Calculations on a (11-20)-oriented film of Pt7Ni2 (t_film ≈ 7 Å, surface ∥ parent {211}_cubic) with DFT-PBEsol yield a lattice parameter along the a axis of 6.625 Å, a cell parameter along the b axis of 8.170 Å, an avg. NN distance rNN of 2.582 Å and a distance between the outermost atomic planes of 5.979 Å.